Ge₂N₆Sr₅ [C2/c] by r²SCAN -> nearest neighbours (Ge–N) 1.84 Å, nearest neighbours (Sr–N) 2.46 Å
Ba₂F₆ORh [Cc] by r²SCAN -> mean phonon frequency (Ba) 101 cm-1, mean phonon frequency (Rh) 262 cm-1, mean phonon frequency (O) 452 cm-1, mean phonon frequency (F) 268 cm-1
Cr₅MgS₈ [I-4m2] by r²SCAN+U and HSE06 -> electronic permittivity 7.64, ionic permittivity 3.06, refractive index 2.76, birefringence 0.026, reflectance below the gap 0.220, electronic polarisability 42.9 Å³ per formula unit
Na3ErV2O8 [P21/c] by r²SCAN -> nearest neighbours (V–O) 1.66 Å, nearest neighbours (Er–O) 2.23 Å, nearest neighbours (Na–O) 2.25 Å
O₈Pd₃Sr₂ [C2/m] by r²SCAN -> rms displacement at 298 K (Sr, a) 0.081 Å, rms displacement at 298 K (Sr, b) 0.083 Å, rms displacement at 298 K (Sr, c) 0.084 Å, rms displacement at 298 K (Pd, a) 0.072 Å, rms displacement at 298 K (Pd, b) 0.063 Å, rms displacement at 298 K (Pd, c) 0.062 Å
BiMg₂O₆Sc [R3], p-type carriers by r²SCAN with spin–orbit coupling -> Seebeck coefficient at 600 K (doping 1e+18 per cm³) 872 μV/K, Seebeck coefficient at 600 K (doping 1e+19 per cm³) 673 μV/K, Seebeck coefficient at 600 K (doping 1e+20 per cm³) 475 μV/K, Seebeck coefficient at 600 K (doping 1e+21 per cm³) 279 μV/K
AlBiO₆Rh [P-31c] by r²SCAN -> rms displacement at 298 K (Bi, c) 0.056 Å, rms displacement at 298 K (Bi, perpendicular to c) 0.058 Å, rms displacement at 298 K (Al, c) 0.070 Å, rms displacement at 298 K (Al, perpendicular to c) 0.060 Å, rms displacement at 298 K (Rh, c) 0.056 Å, rms displacement at 298 K (Rh, perpendicular to c) 0.049 Å
Gd₆MoO₁₂ [R-3] by r²SCAN -> mean on site force constant (Gd) 227 N/m, mean on site force constant (Mo) 451 N/m, mean on site force constant (O) 171 N/m
As₂OSr₄ [I4/mmm] by HSE06 with spin–orbit coupling -> undoped Seebeck coefficient with scattering by density of states (900 K) -935 μV/K
CuMnRbTe₂ [I-4m2], at 300 K by r²SCAN+rVV10 -> lattice thermal conductivity (a) 1.4 W/(m K), lattice thermal conductivity (b) 1.4 W/(m K), lattice thermal conductivity (c) 0.70 W/(m K)
DyFeO3 [Pnma], at 600 K by r²SCAN+U -> lattice thermal conductivity (a) 2.9 W/(m K), lattice thermal conductivity (b) 2.8 W/(m K), lattice thermal conductivity (c) 3.0 W/(m K)
C₁₁H₁₀Cl₂N₄OZn [Fdd2] by r²SCAN+rVV10 and r²SCAN (remark: signs depend on the cell's orientation) -> piezoelectric stress coefficient (e15) 0.10 C/m², piezoelectric stress coefficient (e24) 0.06 C/m², piezoelectric stress coefficient (e31) 0.00 C/m², piezoelectric stress coefficient (e32) 0.09 C/m², piezoelectric stress coefficient (e33) 0.12 C/m²
tungsten pentafluoride [C2/c] by HSE -> electronic permittivity 2.39, refractive index 1.55, birefringence 0.110, reflectance below the gap 0.046, electronic polarisability 6.21 Å³ per formula unit
anorthite (CAS2) [P-1], p-type carriers by HSE06 with spin–orbit coupling (remark: The holes are so heavy that they may hop rather than move in bands, which the calculation assumes) -> Seebeck coefficient at 300 K (doping 1e+18 per cm³) 733 μV/K, Seebeck coefficient at 300 K (doping 1e+19 per cm³) 534 μV/K, Seebeck coefficient at 300 K (doping 1e+20 per cm³) 336 μV/K, Seebeck coefficient at 300 K (doping 1e+21 per cm³) 146 μV/K
SrBiCuSe3 [P21/m], at 300 K by r²SCAN+rVV10 -> median free path (heat carriers) 19 nm, median speed (heat carriers) 1.7 km/s, median lifetime (heat carriers) 10 ps
MnS₄Zn₃ [P3m1] by r²SCAN -> volume 20.0 Å³ per atom
AgAs₂O₂Y₂Zn [P-4m2], at 300 K by r²SCAN -> cubic forces at classical thermal displacements percent of harmonic 18, four phonon percent of heat carrying phonons scattering 9, tunnelling percent of conductivity 8
Na₂O₆Si₂Zn [Fdd2] by r²SCAN -> strongest infrared line 899 cm-1, strongest infrared line's intensity 653 km/mol, total infrared intensity 6142 km/mol, highest polar longitudinal frequency 1093 cm-1
As₄CdIn₄S [R3m], at 600 K by r²SCAN+rVV10 -> lattice thermal conductivity (a) 6.0 W/(m K), lattice thermal conductivity (b) 6.0 W/(m K), lattice thermal conductivity (c) 5.0 W/(m K)
Ag₃S₃SeV [R3m], p-type carriers by r²SCAN with spin–orbit coupling (remark: The undoped crystal's own electrons and holes change the coefficient by 10 μV/K or more up to 10¹⁸ per cm³ at 600 K and up to 10¹⁹ at 900 K, and the second set's often at heavier doping and lower temperature too. Those values hang on the gap, and on giving electrons and holes the same relaxation time. r2SCAN usually makes a gap too narrow. HSE06 gives these bands a gap of 1.67 eV) -> Seebeck coefficient at 600 K (doping 1e+18 per cm³) 664 μV/K, Seebeck coefficient at 600 K (doping 1e+19 per cm³) 478 μV/K, Seebeck coefficient at 600 K (doping 1e+20 per cm³) 286 μV/K, Seebeck coefficient at 600 K (doping 1e+21 per cm³) 117 μV/K
Ca3GaP3 [Cmce], at 300 K by r²SCAN -> frequency below which heat is carried (50%) 45 cm-1, frequency below which heat is carried (90%) 137 cm-1
pyrochlore samarium stannate by r²SCAN -> mean phonon frequency (Sm) 129 cm-1, mean phonon frequency (Sn) 219 cm-1, mean phonon frequency (O) 434 cm-1
Mg₃Nb₂O₈ [C2/m] by r²SCAN -> Frohlich coupling (hole) 4.4, Frohlich coupling (electron) 4.1
lanthanum calcium borate [C2] by HSE -> electronic permittivity 2.85, refractive index 1.69, birefringence 0.056, reflectance below the gap 0.066, electronic polarisability 30.2 Å³ per formula unit
Mg2SiSe4 [Pnma] by r²SCAN -> highest phonon frequency 472 cm-1, highest longitudinal phonon frequency at gamma 471 cm-1, mean phonon frequency 193 cm-1, Debye temperature of the mean phonon frequency 371 K, widest phonon gap 91 cm-1, zero point energy 36.0 meV/atom
C₇H₂NBr₂Cl [P2₁/m] by r²SCAN+rVV10 -> rms displacement at 298 K (Cl, a) 0.160 Å, rms displacement at 298 K (Cl, b) 0.192 Å, rms displacement at 298 K (Cl, c) 0.174 Å
CaCu5-type YCu5 [P6/mmm] by r²SCAN (remark: without LO-TO splitting) -> highest zone-center phonon 270 cm⁻¹
Lu₂O₄Zn [C2/m], n-type carriers by r²SCAN with spin–orbit coupling -> Seebeck coefficient at 300 K (doping 1e+18 per cm³) -406 μV/K, Seebeck coefficient at 300 K (doping 1e+19 per cm³) -216 μV/K, Seebeck coefficient at 300 K (doping 1e+20 per cm³) -70 μV/K
CdS₃Zn₂ [Cc] by r²SCAN -> highest phonon frequency 337 cm-1, highest longitudinal phonon frequency at gamma 337 cm-1, mean phonon frequency 199 cm-1, Debye temperature of the mean phonon frequency 382 K, widest phonon gap 58 cm-1, zero point energy 37.1 meV/atom
HfZr3N [Pm-3m] by r²SCAN -> electron phonon coupling lambda 0.52, three lowest branches share of lambda 32 %, superconducting temperature 1.5 K, superconducting temperature anisotropic 1.8 K, superconducting temperature by McMillan's formula 1.7 K, superconducting temperature by Allen and Dynes formula 1.7 K
HZO [P4/nbm], p-type carriers by HSE06 with spin–orbit coupling -> Seebeck coefficient at 300 K (doping 1e+18 per cm³) 805 μV/K, Seebeck coefficient at 300 K (doping 1e+19 per cm³) 607 μV/K, Seebeck coefficient at 300 K (doping 1e+20 per cm³) 410 μV/K, Seebeck coefficient at 300 K (doping 1e+21 per cm³) 222 μV/K
Cd₅S₄Se [R3m], p-type carriers by r²SCAN with spin–orbit coupling -> Seebeck coefficient at 900 K (doping 1e+18 per cm³) 592 μV/K, Seebeck coefficient at 900 K (doping 1e+19 per cm³) 402 μV/K, Seebeck coefficient at 900 K (doping 1e+20 per cm³) 220 μV/K, Seebeck coefficient at 900 K (doping 1e+21 per cm³) 94 μV/K